We ran r2SCAN with HSE06 band edges on the point defect F_{i} in monoclinic F7SnY in No. 14 (under the most favorable growth conditions for the defect) and found that its formation energy with Fermi level in mid gap is 0.42 eV.